crystal; symmetry; functional; remark; density of states within about 0.2 eV of the Fermi level [states/eV per atom]
PdInCl6; P-1, No. 2; PBEsol; doubtful: the average over energy may be far from the value at the Fermi level itself, and can even change the other way; 0.606